Calculated properties

Cu3AgCd2Si2S4Te4 [C2] / DFT-LDA (remark: doubtful: the gap is so narrow that the bands may be inverted) / mean electron effective mass: 0.13 electron masses
Ga2STe2 [Imm2], -1.5% biaxial strain in the (100) plane / TASK / mean electron effective mass: 0.32 electron masses
C8H20Cl4Se2Sn [P2_1/c], 2 GPa / r2SCAN+D3(BJ) / mean electron effective mass: 1.98 electron masses
ordered In0.4Al0.6P [R3m], (10-10)-plane biaxial strain: +1.5% / GGA-PBEsol / mean electron effective mass: 0.37 electron masses